First-principles data

According to DFT (PBE), CoCu6Pt in P-6m2 ((0001) in-plane biaxial strain of +1.5%) has a net moment of 0.19 μB/atom. At the DFT (PBEsol) level, monoclinic AlNbO4 (+2.4% [100] uniaxial strain, lateral dimensions fixed) shows an energy relative to the unstrained cell of 5.477 meV/atom and a uniaxial stress, positive in tension of 6.543 GPa. Measurements on HfO2 (monoclinic, P21/c) find a highest zone-centre phonon of 774 cm⁻¹ (highest Raman-active mode, Raman spectroscopy). According to PET-OMat-S (machine-learned potential), cubic HfO2 in Fm-3m (remark: without LO-TO splitting) has a top optical phonon of 569 cm-1. According to optB86b-vdW, 4H-S2Sn has a mean electron mass of 0.39 m_e. According to DFT (PBEsol), LaLu2O6Y in P4/mmm (at 1.5 GPa) has a volume of 14.5 Å³/atom. According to PBE+D3(BJ), ReSe4W in P-6m2 (at 2 GPa) has a calculated band gap of 0.00 eV. According to DFT (PBE), AgBr4Cu3 in P-43m (+2% biaxial strain parallel to (001), zero out-of-plane strain) has a calculated smallest direct gap of 0.338 eV. At the DFT (PBEsol) level, ordered Mo0.5W0.5B4 in C2/m (+2.4% [001] uniaxial strain, lateral dimensions fixed) shows a mean distance to the nearest neighbour of 1.890 Å, a shortest distance from B to its first shell of neighbours of 1.805 Å and a longest distance from B to its first shell of neighbours of 1.957 Å. According to DFT (PBE), TiWSi4 in F222 (-1.6% biaxial strain in the (001) plane) has a volume of 13.6 Å³/atom. At the MACE-MPA-0 (machine-learned potential) level, Ba2VNbO6 in P4/mmm (remark: without LO-TO splitting) shows a top optical phonon of 609 cm-1. According to PBE+D3(BJ), IPSi in Ima2 (remark: doubtful: the gap is so narrow that the bands may be inverted) has a mean electron mass of 0.33 m_e. According to DFT (PBE), LaS8Ta2Y in Cm has a mean distance from the Y site to its 5 nearest neighbours of 2.774 Å.